Simulation summary

[r²SCAN+rVV10] MoOCl₃ [C2], nitrogen at the oxygen position, 1/6 substitution: net spin magnetisation per cell = 5 Bohr magnetons
[HSE06] Cu2CoCrO4 [C2/m], Cl substituting for O (next to 3 Co and 1 Cu), 1 in 16 (remark: doubtful): net spin magnetisation per cell = 1 Bohr magnetons
[rVV10] Al₄PAs₃ [Pm], neutral native arsenic interstitial, 32 atoms/cell (remark: doubtful: the moment doesn't fit the electron count, so bands are partly filled on this k-mesh): net spin magnetisation per cell = 0.732 Bohr magnetons, highest spin moment of any atom = 0.121 Bohr magnetons
[AK13] Ca₂MnSe₃ [Cmcm], gallium at the manganese position, 1/6 substitution (remark: doubtful: the moment doesn't fit the electron count, so bands are partly filled on this k-mesh): net spin magnetisation per cell = 25.36 Bohr magnetons, highest spin moment of any atom = 4.377 Bohr magnetons
[PBEsol] wurtz-kesterite Li₂ZnSnS₄, gold at the zinc position, 25% Au-doped: net spin magnetisation per cell = 1 Bohr magnetons, highest spin moment of any atom = 0.249 Bohr magnetons
[r²SCAN+rVV10] Ga4Al2PAs5 [R3], neutral Al vacancy (site 2 of 2), 48-atom cell (remark: doubtful: the moment doesn't fit the electron count, so bands are partly filled on this k-mesh): net spin magnetisation per cell = 2.25 Bohr magnetons, highest spin moment of any atom = 0.256 Bohr magnetons
[r²SCAN] bixbyite Y₂O₃, ruthenium at the yttrium position (site 1 of 2), 1/16 substitution: net spin magnetisation per cell = 1 Bohr magnetons, highest spin moment of any atom = 0.745 Bohr magnetons
[optB88-vdW] SrTa2O6 [Pnma], As substituting for O (site 2 of 4), 1 in 24: net spin magnetisation per cell = 1 Bohr magnetons, highest spin moment of any atom = 0.485 Bohr magnetons